ordered W$_{0.5}$Mo$_{0.5}$Si$_{1.75}$Ge$_{0.25}$ (No. 107), P = 3 GPa by HSE → theoretical VBM–CBM gap 0.00 eV
Sc-Au-Al compound Sc$_{2}$AuAl (No. 123) by r²SCAN → theoretical VBM–CBM gap 0.00 eV